Calculated properties

Compound  Space group  Case  Method  Density of states within about 0.2 eV of the Fermi level [states/eV per atom]  Mean Fermi velocity [10⁵ m/s]
MgAg2In  Fm-3m  on the lattice of MgAg2Cd  r2SCAN  0.194  14.70